First-principles data

Y2In2S (R-3m), +1% biaxial strain in the (0001) plane
functional: HSE12s+SOC
density of states within about 0.2 eV of the Fermi energy: 0.507 states/eV per atom
E_strain: 1.432 meV atom⁻¹
mean in-plane stress (negative in compression): 0.862 GPa

ZrTaV2Ge2 (P4mm)
functional: r²SCAN-L
density of states within about 0.2 eV of the Fermi energy: 0.415 states/eV per atom